Calculated properties

- InGaZnO4 in the amorphous phase, O atom (bonded to 2 In and 1 Ga; to 2 In, 1 Ga and 1 Zn without the defect; 3.55 Å from the defect) at an O vacancy holding one H (charge -1; as H on metal; the missing O was bonded to 2 In and 1 Zn; nearest metals In at 1.9 Å, Zn at 2.2 Å, In at 2.2 Å, Ga at 3.3 Å and Ga at 3.6 Å): HSE06 on r2SCAN geometries (remark: such values missed their lab check; a learned potential made the glass; it may ionize in a larger cell; metals trap two of the electrons, and in HSE06 such forms are almost never as stable as charge +1; includes a lasting rearrangement of the glass) NQCC C_Q for ¹⁷O 3.45 MHz